Computed values

ordered ZrIn0.5Al0.5 [#123], -1% biaxial strain in the (100) plane | PET-MAD-S 1.6 (machine-learned potential) (remark: without LO-TO splitting) | ω_max(Γ) 312 cm⁻¹